Computed values

Task: estimate the PBE+U result for KNaCoF4 (Fmm2).
Answer: magnetic moment per atom 0.00 Bohr magnetons per atom

Q: What does r²SCAN+rVV10 give for tin(II) iodide (SnI<sub>2</sub>) (Pnma)?
A: The volume is 39.9 Å³ per atom.

Task: estimate the PBEsol result for Li2F (P-3m1).
Answer: density 1.543 g/cm3, average distance from each atom to its closest neighbor 2.017 Å, unit cell dimension a 2.853 Å, c lattice constant 5.020 Å and average distance from the Li site to its 3 nearest neighbors 2.017 Å

Q: What does PBE give for GaSc<sub>2</sub>In<sub>2</sub>N<sub>5</sub> (R3m)?
A: The density is 6.467 g/cm3, the average distance from each atom to its closest neighbor is 2.255 Å, the unit cell dimension a is 3.238 Å, the c lattice constant is 38.97 Å and the average distance from the Ga site to its 6 nearest neighbors is 2.214 Å.

Q: What does PET-MAD-S 1.6 (machine-learned potential) give for Lu<sub>2</sub>YSc<sub>3</sub>O<sub>9</sub> (P3m1)?
A: The volume is 12.0 Å³ per atom.

Task: estimate the PBE result for Ga<sub>2</sub>PAs (P-4m2) (same cell size and shape as In<sub>2</sub>PAs).
Answer: average distance from each atom to its closest neighbor 2.616 Å and average distance from the Ga site to its 4 nearest neighbors 2.630 Å

Q: What does PBE+D3(BJ) give for Zr2SSe2Te (P3m1) (-1% uniaxial strain along [1-100])?
A: The mean transverse normal strain is 0.369 %.

Task: estimate the LDA result for delta-hafnium nitride.
Answer: formation energy per atom -2.21 eV per atom
Measurements on HfN (Fm-3m) find a formation enthalpy of -369.3 kJ/mol (298 K).